Within r2SCAN, Na2TlAlO4 (I-4) is found to have a basal-plane hole effective mass of 3.2 m_e and a hole eff. mass (c direction) of 3.8 m_e. Within r²SCAN+rVV10, NH4F·NH3 (Pca21) is found to have a hole effective mass along the a axis of 7.4 m_e, a hole eff. mass (c direction) of 22 m_e and a hole effective mass along the b axis of 26 m_e. Within r²SCAN+rVV10, Tl3CrSb2Se6 (C2/m) is found to have a hole effective mass at 10° from the c axis of 0.15 m_e, an effective mass of holes at 10° to the bc-plane normal of 0.71 m_e and a hole effective mass along the b axis of 0.99 m_e. Br4K2Pd (P4/mmm, No. 123) was studied in r²SCAN+rVV10, where its basal-plane hole effective mass equals 9.9 m_e and its hole eff. mass (c direction) equals 1.7 m_e. Cl2Na5NbS4 (Amm2, No. 38) was studied in r²SCAN+rVV10, where its hole effective mass along the b axis equals 0.55 m_e, its hole eff. mass (c direction) equals 3.4 m_e and its hole effective mass along the a axis equals 38 m_e. F6HgMg2 (P-31m, No. 162) was studied in r2SCAN, where its basal-plane hole effective mass equals 2.3 m_e and its hole eff. mass (c direction) equals 1.4 m_e. K3Ni2O6Pa (C2/m, No. 12) was studied in r²SCAN+U, where its effective mass of holes at 4° to the bc-plane normal equals 3.7 m_e, its hole effective mass along the b axis equals 4.1 m_e and its hole effective mass at 4° from the c axis equals 11 m_e. GdKO2 (R-3m, No. 166) was studied in r2SCAN, where its basal-plane hole effective mass equals 2.5 m_e and its hole eff. mass (c direction) equals 30 m_e. C13H9N3O4Se (P-1) was studied in r²SCAN+rVV10, where its effective hole mass at 7 degrees from the direction perpendicular to the a–c plane equals 5.4 m_e, its hole effective mass at 6° from [101] equals 13 m_e and its mh* (19° from a) equals 28 m_e. Within r²SCAN+U, CrMg30O32V (P4/mmm, No. 123) is found to have a basal-plane hole effective mass of 26 m_e. S4ScTl5 (C2/m, No. 12) was studied in r²SCAN+rVV10, where its effective mass of holes at 23° to the ab-plane normal equals 0.31 m_e, its hole effective mass along the b axis equals 0.74 m_e and its hole effective mass at 2° from [10−1] equals 0.94 m_e. Within r2SCAN, Ag3F6Y (R-3c, No. 167) is found to have a hole eff. mass (c direction) of 2.2 m_e. C20H14Cl2N2 (P-1, No. 2) was studied in r²SCAN+rVV10, where its hole effective mass at 8° from [011] equals 5.7 m_e, its hole effective mass at 11° from [1−11] equals 14 m_e and its hole effective mass at 13° from [110] equals 25 m_e. NpZr3N6 (R-3) was studied in r2SCAN, where its hole eff. mass (c direction) equals 17 m_e. BrCa2P (R-3m, No. 166) was studied in r²SCAN+rVV10, where its basal-plane hole effective mass equals 1.7 m_e and its hole eff. mass (c direction) equals 3.3 m_e. KScSiSe4 (P21/m) was studied in r²SCAN+rVV10, where its hole effective mass along the b axis equals 0.35 m_e, its effective mass of holes at 16° to the ab-plane normal equals 6.5 m_e and its mh* (16° from a) equals 8.3 m_e.